Formula & Space group & Method & Result \\
\hline
cubic Fe2 Hf1 Sn1 & Fm$\bar{3}$m & r2SCAN meta-GGA & ⟨μ$_{spin}$(Fe)⟩ including induced moments 1.66 μB \\
hexagonal Ca3 Cu1 In3 Si2 & P$\bar{6}$2m & r2SCAN meta-GGA & imaginary part of the interband dielectric function at 0.5 eV 9.0; imaginary part of the interband dielectric function at 0.75 eV 9.6; imaginary part of the interband dielectric function at 1 eV 28; imaginary part of the interband dielectric function at 1.25 eV 39; imaginary part of the interband dielectric function at 1.5 eV 33; imaginary part of the interband dielectric function at 2 eV 31 \\
URhIn & P-62m & r2SCAN meta-GGA & absolute value of the spin moment μ$_{S}$ at the U site (SOC included) 1.99 μB \\
La3Ir2Cu2Ge4 & Immm & r2SCAN meta-GGA & La 5d electron count per atom (filled states) 2.2; centre of gravity of the occupied La 5d states with respect to the Fermi energy -2.47 eV; La 4f electron count per atom (filled states) 0.2; centre of gravity of the occupied La 4f states with respect to the Fermi energy -1.95 eV; Ir 5d electron count per atom (filled states) 8.0; centre of gravity of the occupied Ir 5d states with respect to the Fermi energy -3.17 eV \\
monoclinic Cu2 Sr3 Zn4 & C2/m & r2SCAN meta-GGA & imaginary part of the interband dielectric function at 0.5 eV 98; imaginary part of the interband dielectric function at 0.75 eV 59; imaginary part of the interband dielectric function at 1 eV 32; imaginary part of the interband dielectric function at 1.25 eV 23; imaginary part of the interband dielectric function at 1.5 eV 16; imaginary part of the interband dielectric function at 2 eV 10 \\
BaBi6O4(AsO4)4 & P-1 & r2SCAN meta-GGA & effective mass of electrons at an angle of 13° to [10$\bar{1}$] 0.74 mₑ; effective mass of electrons at an angle of 11° to [101] 1.3 mₑ; m$_{e}$* at 11° from the (010) plane normal 3.0 mₑ \\
cubic Fe2 Ga1 Rh1 & F$\bar{4}$3m & r2SCAN meta-GGA & imaginary part of the interband dielectric function at 0.5 eV 50; imaginary part of the interband dielectric function at 0.75 eV 24; imaginary part of the interband dielectric function at 1 eV 11; imaginary part of the interband dielectric function at 1.25 eV 11; imaginary part of the interband dielectric function at 1.5 eV 31; imaginary part of the interband dielectric function at 2 eV 22 \\
monoclinic Cl6 Cu1 Np1 & C2/m & r²SCAN+rVV10 & atomic volume 25.6 Å³ per atom \\
NbCr4Sn & F-43m & r2SCAN meta-GGA & minimum Cr–Cr interatomic distance 2.45 Å; NN Cr–Sn separation 2.87 Å; NN Nb–Cr separation 2.87 Å \\
orthorhombic Bi3 Ca2 In3 & Pmmm & r²SCAN+rVV10 & volume-specific absorption cross-section σ$_{abs}$/V of a small sphere in H₂O (400–700 nm) 15 μm²/μm³; volume-specific absorption cross-section σ$_{abs}$/V of a small sphere in H₂O (700–1350 nm) 2.5 μm²/μm³ \\
orthorhombic Al4 Ga1 Y1 & Immm & r2SCAN meta-GGA & reflectivity at 450 nm 74 %; reflectivity at 550 nm 69 %; reflectivity at 633 nm 71 %; reflectivity at 650 nm 71 % \\
monoclinic Ag1 Os1 Th2 & P2$_{1}$/m & r2SCAN meta-GGA & mean atoms-in-molecules (AIM) charge on Th 1.50 e; mean atoms-in-molecules (AIM) charge on Os -1.94 e; mean atoms-in-molecules (AIM) charge on Ag -1.06 e \\